Calculations on hexagonal ReSSe in P-6m2 with PBE yield a density of states within about 0.2 eV of the Fermi level of 0.818 states/eV per atom.
With PBE, we obtain for hexagonal Mn2SeTe in P-6m2 ((0001)-plane biaxial strain: -1.6%) (remark: doubtful) a density of states within about 0.2 eV of the Fermi level of 0.115 states/eV per atom.
With PBEsol, we obtain for Ca3In in Fm-3m a density of states within about 0.2 eV of the Fermi level of 0.701 states/eV per atom and a mean Fermi velocity of 3.990 10⁵ m/s.
With PBEsol, we obtain for MoZrS4 in Cmmm (at 2 GPa) a density of states within about 0.2 eV of the Fermi level of 0.713 states/eV per atom.